Simulation summary

crystal, symmetry, case, functional, remark, ΔE_sub [eV]
Co7 Ge6 Ti4, Im-3m, "gallium-for-germanium substitution, 1 out of 12", hybrid DFT (HSE06), -, -0.03
Co7 Ge6 Zr4, Im-3m, "tin-for-germanium substitution, 1 out of 12", PET-OMat-S (machine-learned potential), -, 1.01
Pd12 V1, Im-3, "gold-for-palladium substitution, 1 out of 24", SevenNet-0 (machine-learned potential), -, -0.07
Au1 La2 Pd3 Sb4, C222, "lead-for-antimony substitution (site 2 of 3), 1 out of 12", r²SCAN+SOC, doubtful: it includes the strain energy of another functional's geometry, 0.44
RbKAg2Te2, P-3m1, "Co substituting for Ag, 1 in 8", DFT (PBEsol), "doubtful: the run may have ended in a false, metastable or unconverged electronic or spin state", 1.89
Ba1 Ca1 Mg1, C2/m, "sodium-for-calcium substitution, 1 out of 12", TM, doubtful: it includes the strain energy of another functional's geometry, 0.10
D022 niobium trialuminide, -, "germanium-for-aluminum substitution (site 2 of 2), 1 out of 27", hybrid DFT (HSE06), doubtful: it includes the strain energy of another functional's geometry, 0.67
C6 Cr23, Fm-3m, "germanium-for-chromium substitution (12-fold site), 1 out of 23", MACE-MPA-0 (machine-learned potential), -, 0.22
Ag5 Pt7, P2/m, "zinc-for-silver substitution (next to 5 Ag and 7 Pt), 1 out of 10", DFT (PBEsol), -, -0.99
Cr1 F6 Li2, P42/mnm, "palladium-for-lithium substitution, 1 out of 8", DFT (PBEsol), -, 5.09
spinel Lu2FeS4, -, "selenium-for-sulfur substitution, 1 out of 16", DFT (PBEsol), -, 0.49
Bi8Te3, C2/m, "In substituting for Bi (site 4 of 4), 1 in 24", DFT-LDA, doubtful: it includes the strain energy of another functional's geometry, 0.64
A15 Cr3Ir, -, "bismuth-for-iridium substitution, 1 out of 8", DFT (r2SCAN), -, 2.98
Zn2SiO4-V, Imma, "Bi substituting for Si, 1 in 4", BEEF-vdW, -, 6.03
La5 Ru2 Zn1, Fmmm, "barium-for-lanthanum substitution (3-fold site), 1 out of 20", DFT (PBEsol), -, 0.67
Ir3 Ru1 Si2, Pmc21, "platinum-for-iridium substitution (next to 6 Ir, 2 Ru and 5 Si), 1 out of 12", DFT (PBEsol), -, -0.10
F6 Pd1 Tl2, Fm-3m, "tin-for-thallium substitution, 1 out of 8", MACE-MPA-0 (machine-learned potential), -, -0.86
Ge1 Mg1 Y1, I4/mmm, "tin-for-germanium substitution, 1 out of 10", hybrid DFT (HSE06), -, 0.36
SnGe5Si2, I-4, "Pb substituting for Sn, 1 in 5", PET-OMAD-S (machine-learned potential), -, 0.61
Ag5 Pt5 Sr2, Pmmm, "nickel-for-platinum substitution (next to 5 Ag and 3 Pt), 1 out of 10", SevenNet-l3i5 (machine-learned potential), -, 0.84
Y3Co2Sn3, P-1, "Bi substituting for Sn (3-fold site), 1 in 12", DFT-LDA, doubtful: it includes the strain energy of another functional's geometry, 0.56
zircon-type yttrium orthovanadate, -, "potassium-for-yttrium substitution, 1 out of 6", DFT (PBEsol), -, 10.65
PbFAt, -, "Ag substituting for Pb in a sheet, 1 in 8", DFT (PBEsol), -, 2.00
Ge2 Si5 Sn1, I-42m, "aluminum-for-silicon substitution (next to 4 Si), 1 out of 25", optB88-vdW, -, 0.41
RbIn5S8, C2/m, "Cl substituting for S (site 4 of 4), 1 in 16", DFT (r2SCAN), -, 0.06
Ge1 Sn1 V6, Pm-3, "antimony-for-tin substitution, 1 out of 4", DFT (PBEsol), -, -0.60
beta-MoSi2, P6222, "Ru substituting for Si, 1 in 18", rVV10, doubtful: it includes the strain energy of another functional's geometry, 1.59
WV2O6, P42/mnm, "Sc substituting for W, 1 in 4", DFT (r2SCAN), -, -3.51
In2Ga3Sb5, F222, "As substituting for Sb (next to 4 Ga and 2 Sb), 1 in 15", DFT (PBEsol), -, 0.05
In7AlAs3Sb5, P3m1, "Sn substituting for Al, 1 in 4", DFT (r2SCAN), -, 0.72
tI32-BaGe3, -, "strontium-for-barium substitution (12-fold site), 1 out of 8", hybrid DFT (HSE06), doubtful: it includes the strain energy of another functional's geometry, 0.27
alpha-lead dioxide, Pbcn, "zinc-for-lead substitution, 1 out of 8", mBEEF, doubtful: it includes the strain energy of another functional's geometry, 2.49